Calculated properties

Calculations on MnAg<sub>3</sub>Br<sub>6</sub>Cl<sub>2</sub> [C2/m] with r²SCAN+U+rVV10 yield an electric field gradient (EFG) V<sub>zz</sub> at manganese nuclei of -1.00 ×10²¹ V/m², a manganese electric field gradient (EFG) asymmetry parameter of 0.50, a size of the Mn NMR quadrupolar coupling C<sub>Q</sub> of 7.99 MHz, a highest pure quadrupole resonance frequency of manganese of 2.30 MHz, an electric field gradient (EFG) V<sub>zz</sub> at chlorine nuclei of 19.6 ×10²¹ V/m² and a chlorine electric field gradient (EFG) asymmetry parameter of 0.46.
With DFT-r2SCAN, we obtain for PtCu<sub>4</sub>Au intermetallic [Pmmm] an absorptive part of the interband relative permittivity at 3 eV of 9.0 and an absorptive part of the interband relative permittivity at 5 eV of 5.5.